DFT results

[r2SCAN meta-GGA] Ca2Rh5Ga2Ge in P4/mbm: unscreened plasma energy of free electrons = 2.71 eV, least unscreened plasma energy over polarisations = 2.65 eV, lowest plasmon = 12.28 eV, sunlight absorbed by an opaque piece = 48 %, daylight through a 10 nm film = 28 %, width of hyperbolic range = 0.00 eV
[r2SCAN meta-GGA] TiCu2Si2 in I4/mmm: unscreened plasma energy of free electrons = 2.59 eV, least unscreened plasma energy over polarisations = 2.39 eV, lowest plasmon = 18.72 eV, sunlight absorbed by an opaque piece = 44 %, daylight through a 10 nm film = 22 %, width of hyperbolic range = 0.00 eV
[r2SCAN meta-GGA] NiPt2Ag in R-3m: unscreened plasma energy of free electrons = 6.99 eV, least unscreened plasma energy over polarisations = 5.48 eV, lowest plasmon = 22.83 eV, plasmonic quality −ε1/ε2 at 633 nm = 0.65, sunlight absorbed by an opaque piece = 29 %, daylight through a 10 nm film = 27 %
[r2SCAN meta-GGA] LaPd2CuGa2 in Cmmm: unscreened plasma energy of free electrons = 4.94 eV, least unscreened plasma energy over polarisations = 3.79 eV, lowest plasmon = 13.15 eV, plasmonic quality −ε1/ε2 at 633 nm = 0.40, sunlight absorbed by an opaque piece = 39 %, daylight through a 10 nm film = 37 %
[r2SCAN meta-GGA] Ta2CrCo3 in R-3m: unscreened plasma energy of free electrons = 2.76 eV, least unscreened plasma energy over polarisations = 2.66 eV, lowest plasmon = 20.67 eV, sunlight absorbed by an opaque piece = 38 %, daylight through a 10 nm film = 14 %, width of hyperbolic range = 0.00 eV
[r2SCAN meta-GGA] Ba2PtInO6 in Fm-3m: unscreened plasma energy of free electrons = 1.51 eV, lowest plasmon = 0.77 eV, width of clear window above plasmon = 0.71 eV, sunlight absorbed by an opaque piece = 81 %, daylight through a 10 nm film = 84 %, mean interband ε2 from 800 to 2500 nm = 0.68
[r2SCAN meta-GGA] MgRhP in P-62m: unscreened plasma energy of free electrons = 4.37 eV, least unscreened plasma energy over polarisations = 1.69 eV, lowest plasmon = 19.29 eV, sunlight absorbed by an opaque piece = 46 %, daylight through a 10 nm film = 37 %, width of hyperbolic range = 0.77 eV
[r2SCAN meta-GGA] LaCu2InGe in P4/nmm: unscreened plasma energy of free electrons = 4.96 eV, least unscreened plasma energy over polarisations = 4.46 eV, lowest plasmon = 13.18 eV, sunlight absorbed by an opaque piece = 44 %, daylight through a 10 nm film = 28 %, width of hyperbolic range = 0.00 eV
[r2SCAN meta-GGA] Ru2CrGa in Fm-3m: unscreened plasma energy of free electrons = 3.29 eV, lowest plasmon = 8.38 eV, sunlight absorbed by an opaque piece = 41 %, daylight through a 10 nm film = 10 %, mean interband ε2 from 800 to 2500 nm = 24
[r2SCAN meta-GGA] TbIr2Ge2 in P4/nmm: unscreened plasma energy of free electrons = 4.01 eV, least unscreened plasma energy over polarisations = 2.23 eV, lowest plasmon = 19.11 eV, plasmonic quality −ε1/ε2 at 633 nm = 0.07, sunlight absorbed by an opaque piece = 45 %, daylight through a 10 nm film = 29 %
[r2SCAN meta-GGA] ScRh2Zn in P4/mmm: unscreened plasma energy of free electrons = 5.12 eV, least unscreened plasma energy over polarisations = 4.79 eV, lowest plasmon = 12.49 eV, plasmonic quality −ε1/ε2 at 633 nm = 0.09, sunlight absorbed by an opaque piece = 44 %, daylight through a 10 nm film = 29 %
[r2SCAN meta-GGA] MgCu5In7 in Imm2: unscreened plasma energy of free electrons = 5.62 eV, least unscreened plasma energy over polarisations = 5.23 eV, lowest plasmon = 11.81 eV, plasmonic quality −ε1/ε2 at 633 nm = 1.2, sunlight absorbed by an opaque piece = 20 %, daylight through a 10 nm film = 16 %
[r2SCAN meta-GGA] Hf3CoBi in P21/m: unscreened plasma energy of free electrons = 2.56 eV, least unscreened plasma energy over polarisations = 1.87 eV, lowest plasmon = 17.37 eV, sunlight absorbed by an opaque piece = 47 %, daylight through a 10 nm film = 25 %, width of hyperbolic range = 0.00 eV
[r2SCAN meta-GGA] SrWNiP2 in I-4m2: unscreened plasma energy of free electrons = 2.66 eV, least unscreened plasma energy over polarisations = 2.43 eV, lowest plasmon = 17.21 eV, sunlight absorbed by an opaque piece = 56 %, daylight through a 10 nm film = 31 %, width of hyperbolic range = 0.00 eV
[r2SCAN meta-GGA] Mo2N in Pmmn: unscreened plasma energy of free electrons = 4.35 eV, least unscreened plasma energy over polarisations = 2.96 eV, lowest plasmon = 12.27 eV, sunlight absorbed by an opaque piece = 43 %, daylight through a 10 nm film = 15 %, width of hyperbolic range = 0.19 eV
[r2SCAN meta-GGA] LaY2MgN in P4/mmm: unscreened plasma energy of free electrons = 2.98 eV, least unscreened plasma energy over polarisations = 2.81 eV, lowest plasmon = 5.86 eV, sunlight absorbed by an opaque piece = 50 %, daylight through a 10 nm film = 27 %, width of hyperbolic range = 0.00 eV
[r2SCAN meta-GGA] HoPtAs in P63/mmc: unscreened plasma energy of free electrons = 3.10 eV, least unscreened plasma energy over polarisations = 2.72 eV, lowest plasmon = 14.93 eV, sunlight absorbed by an opaque piece = 52 %, daylight through a 10 nm film = 33 %, width of hyperbolic range = 0.01 eV
[r2SCAN meta-GGA] Pd5AuAs2 in Immm: unscreened plasma energy of free electrons = 4.31 eV, least unscreened plasma energy over polarisations = 3.83 eV, plasmonic quality −ε1/ε2 at 633 nm = 0.51, sunlight absorbed by an opaque piece = 36 %, daylight through a 10 nm film = 32 %, width of hyperbolic range = 0.00 eV
[r2SCAN meta-GGA] Ni3Zn2Al2 in R-3m: unscreened plasma energy of free electrons = 5.85 eV, least unscreened plasma energy over polarisations = 5.27 eV, lowest plasmon = 16.51 eV, plasmonic quality −ε1/ε2 at 633 nm = 0.87, sunlight absorbed by an opaque piece = 35 %, daylight through a 10 nm film = 37 %
[r2SCAN meta-GGA] Sr2Rh3CuAs4 in P-4m2: unscreened plasma energy of free electrons = 4.30 eV, least unscreened plasma energy over polarisations = 2.93 eV, lowest plasmon = 15.74 eV, plasmonic quality −ε1/ε2 at 633 nm = 0.67, sunlight absorbed by an opaque piece = 41 %, daylight through a 10 nm film = 48 %
[r2SCAN meta-GGA] MnPd7As2 in I4/mmm: unscreened plasma energy of free electrons = 4.58 eV, least unscreened plasma energy over polarisations = 4.30 eV, plasmonic quality −ε1/ε2 at 633 nm = 0.19, sunlight absorbed by an opaque piece = 40 %, daylight through a 10 nm film = 25 %, width of hyperbolic range = 0.00 eV
[r2SCAN meta-GGA] Ni8Al2Sn in C2/m: unscreened plasma energy of free electrons = 4.08 eV, least unscreened plasma energy over polarisations = 3.86 eV, lowest plasmon = 17.94 eV, plasmonic quality −ε1/ε2 at 633 nm = 0.48, sunlight absorbed by an opaque piece = 36 %, daylight through a 10 nm film = 30 %
[r2SCAN meta-GGA] Ti6Ni7Ga16 in Fm-3m: unscreened plasma energy of free electrons = 2.06 eV, lowest plasmon = 16.73 eV, sunlight absorbed by an opaque piece = 45 %, daylight through a 10 nm film = 21 %, mean interband ε2 from 800 to 2500 nm = 36
[r2SCAN meta-GGA] HfPdGa2 in P4/mmm: unscreened plasma energy of free electrons = 5.84 eV, least unscreened plasma energy over polarisations = 5.33 eV, lowest plasmon = 15.02 eV, plasmonic quality −ε1/ε2 at 633 nm = 0.10, sunlight absorbed by an opaque piece = 41 %, daylight through a 10 nm film = 28 %
[r2SCAN+rVV10] Sn5SbSe4 in I4/m: unscreened plasma energy of free electrons = 3.24 eV, least unscreened plasma energy over polarisations = 2.98 eV, lowest plasmon = 15.50 eV, sunlight absorbed by an opaque piece = 39 %, daylight through a 10 nm film = 10 %, width of hyperbolic range = 0.00 eV
[r2SCAN meta-GGA] Pt2ZrIn in Pmmn: unscreened plasma energy of free electrons = 4.08 eV, least unscreened plasma energy over polarisations = 3.27 eV, lowest plasmon = 12.95 eV, sunlight absorbed by an opaque piece = 45 %, daylight through a 10 nm film = 24 %, width of hyperbolic range = 0.00 eV
[r2SCAN meta-GGA] Zr5Pb3Te in P63/mcm: unscreened plasma energy of free electrons = 2.10 eV, least unscreened plasma energy over polarisations = 1.82 eV, lowest plasmon = 15.95 eV, sunlight absorbed by an opaque piece = 48 %, daylight through a 10 nm film = 29 %, width of hyperbolic range = 0.00 eV
[r2SCAN meta-GGA] Sc2Ru3Ga in R-3m: unscreened plasma energy of free electrons = 4.09 eV, least unscreened plasma energy over polarisations = 3.83 eV, lowest plasmon = 9.83 eV, plasmonic quality −ε1/ε2 at 633 nm = 0.27, sunlight absorbed by an opaque piece = 36 %, daylight through a 10 nm film = 20 %
[r2SCAN meta-GGA] Sc8C4O in R-3m: unscreened plasma energy of free electrons = 0.71 eV, least unscreened plasma energy over polarisations = 0.63 eV, lowest plasmon = 12.36 eV, sunlight absorbed by an opaque piece = 61 %, daylight through a 10 nm film = 42 %, width of hyperbolic range = 0.00 eV
[r2SCAN meta-GGA] MoMnRhGe in F-43m: unscreened plasma energy of free electrons = 2.58 eV, lowest plasmon = 19.53 eV, sunlight absorbed by an opaque piece = 47 %, daylight through a 10 nm film = 15 %, mean interband ε2 from 800 to 2500 nm = 19
[r2SCAN meta-GGA] D023 HfAl3: unscreened plasma energy of free electrons = 4.67 eV, least unscreened plasma energy over polarisations = 3.67 eV, lowest plasmon = 16.71 eV, sunlight absorbed by an opaque piece = 41 %, daylight through a 10 nm film = 15 %, width of hyperbolic range = 0.00 eV
[r2SCAN meta-GGA] Mg3PdAu2Ga3 in P-62m: unscreened plasma energy of free electrons = 5.86 eV, least unscreened plasma energy over polarisations = 5.78 eV, lowest plasmon = 12.20 eV, plasmonic quality −ε1/ε2 at 633 nm = 0.91, sunlight absorbed by an opaque piece = 29 %, daylight through a 10 nm film = 27 %